We ran r2SCAN ΔSCF on r2SCAN+rVV10 geometries on a C atom (in C4HF6; bonded to 2 C and F) of reacted hexafluorobutadiene (turned into C4HF6 (with H from the slab, on Hf and O)) on OH-terminated m-HfO$_{2}$(001) (7.6 bridging OH nm⁻²) (adsorbed at an areal density of 0.95/nm²) (remark: not checked against measurements; other products may be lower) and found that its carbon 1s core-level binding-energy shift relative to carbon bonded to 2 carbon and F in gaseous C$_{4}$F$_{6}$ is -0.98 eV, its initial-state part of the C 1s shift (relative to C bonded to 2 C and F in gaseous C4F6) is 0.01 eV and its final-state (screening) part of the C 1s shift (relative to C bonded to 2 C and F in gaseous C4F6) is -0.99 eV.